Computed values

## Zr2WO6 (P4_2/nmc)
r2SCAN+U results
density: 7.93 g/cm³
energy above competing phases: 63 meV/atom

## Ni3ZnSi2 (P6/mmm)
DFT-r2SCAN results
density: 6.41 g/cm³
energy above competing phases: 31 meV/atom
cohesive energy: 4.54 eV/atom
states at Fermi level: 0.48 per eV per atom